We ran transition-state theory on r²SCAN+rVV10 with PBEsol's prefactor on a single silver adatom at an A-type step, with its square microfacet, on Ti(0001) (remark: this method missed its lab check on barriers) and found that its rate per path of hopping along the step's foot (25 °C) is 6e+08 s⁻¹, its rate per path of hopping along the step's foot (100 °C) is 3e+09 s⁻¹, its rate per path of hopping along the step's foot (250 °C) is 1.9e+10 s⁻¹ and its rate per path of hopping along the step's foot (400 °C) is 5.4e+10 s⁻¹. When a single Fe adatom at a close-packed step of Nb(110) is calculated with transition-state theory on RPBE with PBEsol's prefactor (remark: the same calculation in r2SCAN+rVV10 missed its lab check on barriers; the adatom is metastable, as it's lower once it enters or rearranges the surface; the slab's magnetism may be an artefact), the rate per path of hopping along the step's foot (25 °C) is 2.6e+06 s⁻¹, the rate per path of hopping along the step's foot (100 °C) is 4.2e+07 s⁻¹, the rate per path of hopping along the step's foot (250 °C) is 1e+09 s⁻¹ and the rate per path of hopping along the step's foot (400 °C) is 5.9e+09 s⁻¹. We ran transition-state theory on PBEsol with r²SCAN+rVV10's prefactor on a single Mn adatom at a densely packed step edge of Ag(100) (remark: the same calculation in r2SCAN+rVV10 missed its lab check on barriers) and found that its rate per path of hopping along the step's foot (25 °C) is 510000 s⁻¹, its rate per path of hopping along the step's foot (100 °C) is 1.2e+07 s⁻¹, its rate per path of hopping along the step's foot (250 °C) is 4.4e+08 s⁻¹ and its rate per path of hopping along the step's foot (400 °C) is 3.2e+09 s⁻¹. We ran transition-state theory on r²SCAN+rVV10 with PBEsol's prefactor on a single platinum adatom at an A-type step, with its square microfacet, on Hf(0001) (remark: this method missed its lab check on barriers; the slab's magnetism may be an artefact) and found that its rate per path of hopping along the step's foot (25 °C) is 0.25 s⁻¹, its rate per path of hopping along the step's foot (100 °C) is 100 s⁻¹, its rate per path of hopping along the step's foot (250 °C) is 95000 s⁻¹ and its rate per path of hopping along the step's foot (400 °C) is 4.2e+06 s⁻¹. We ran transition-state theory on r²SCAN+rVV10 on one adsorbed silver atom at a step with a triangular microfacet (B type) on the (0001) surface of magnesium (remark: this method missed its lab check on barriers; the adatom is metastable, as it's lower once it enters or rearranges the surface) and found that its rate per path of hopping along the step's foot (25 °C) is 6.7e+07 s⁻¹, its rate per path of hopping along the step's foot (100 °C) is 5e+08 s⁻¹, its rate per path of hopping along the step's foot (250 °C) is 4.9e+09 s⁻¹ and its rate per path of hopping along the step's foot (400 °C) is 1.8e+10 s⁻¹. When a single Co adatom at a densely packed step edge of Au(100) is calculated with transition-state theory on r²SCAN+rVV10 (remark: this method missed its lab check on barriers), the rate per path of hopping along the step's foot (25 °C) is 780 s⁻¹, the rate per path of hopping along the step's foot (100 °C) is 72000 s⁻¹, the rate per path of hopping along the step's foot (250 °C) is 1.2e+07 s⁻¹ and the rate per path of hopping along the step's foot (400 °C) is 2.2e+08 s⁻¹. We ran transition-state theory on PBEsol on one adsorbed nickel atom at a step with a triangular microfacet (B type) on the (111) surface of platinum (remark: the same calculation in r2SCAN+rVV10 missed its lab check on barriers) and found that its rate per path of hopping along the step's foot (25 °C) is 560000 s⁻¹, its rate per path of hopping along the step's foot (100 °C) is 1.2e+07 s⁻¹, its rate per path of hopping along the step's foot (250 °C) is 3.8e+08 s⁻¹ and its rate per path of hopping along the step's foot (400 °C) is 2.6e+09 s⁻¹. We ran transition-state theory on RPBE with r²SCAN+rVV10's prefactor on a single chromium adatom at an A-type step, with its square microfacet, on Ir(111) (remark: the same calculation in r2SCAN+rVV10 missed its lab check on barriers) and found that its rate per path of hopping along the step's foot (25 °C) is 160 s⁻¹, its rate per path of hopping along the step's foot (100 °C) is 21000 s⁻¹, its rate per path of hopping along the step's foot (250 °C) is 5.7e+06 s⁻¹ and its rate per path of hopping along the step's foot (400 °C) is 1.3e+08 s⁻¹. We ran transition-state theory on RPBE with PBEsol's prefactor on one adsorbed hafnium atom at a step with a triangular microfacet (B type) on the (0001) surface of ruthenium (remark: the same calculation in r2SCAN+rVV10 missed its lab check on barriers) and found that its rate per path of hopping along the step's foot (25 °C) is 1.2e+06 s⁻¹, its rate per path of hopping along the step's foot (100 °C) is 2e+07 s⁻¹, its rate per path of hopping along the step's foot (250 °C) is 5e+08 s⁻¹ and its rate per path of hopping along the step's foot (400 °C) is 3e+09 s⁻¹. When a single Sb adatom at a densely packed step edge of Rh(100) is calculated with transition-state theory on RPBE with PBEsol's prefactor (remark: the same calculation in r2SCAN+rVV10 missed its lab check on barriers), the rate per path of hopping along the step's foot (25 °C) is 1300 s⁻¹, the rate per path of hopping along the step's foot (100 °C) is 100000 s⁻¹, the rate per path of hopping along the step's foot (250 °C) is 1.4e+07 s⁻¹ and the rate per path of hopping along the step's foot (400 °C) is 2.2e+08 s⁻¹. We ran transition-state theory on RPBE with r²SCAN+rVV10's prefactor on one adsorbed copper atom at a step with a triangular microfacet (B type) on the (0001) surface of rhenium (remark: the same calculation in r2SCAN+rVV10 missed its lab check on barriers) and found that its rate per path of hopping along the step's foot (25 °C) is 440000 s⁻¹, its rate per path of hopping along the step's foot (100 °C) is 9.2e+06 s⁻¹, its rate per path of hopping along the step's foot (250 °C) is 3e+08 s⁻¹ and its rate per path of hopping along the step's foot (400 °C) is 2e+09 s⁻¹. When one adsorbed zinc atom at a step with a triangular microfacet (B type) on the (111) surface of palladium is calculated with transition-state theory on RPBE with PBEsol's prefactor (remark: the same calculation in r2SCAN+rVV10 missed its lab check on barriers; the slab's magnetism may be an artefact), the rate per path of hopping along the step's foot (25 °C) is 1.5e+08 s⁻¹, the rate per path of hopping along the step's foot (100 °C) is 9.9e+08 s⁻¹, the rate per path of hopping along the step's foot (250 °C) is 8.8e+09 s⁻¹ and the rate per path of hopping along the step's foot (400 °C) is 3e+10 s⁻¹.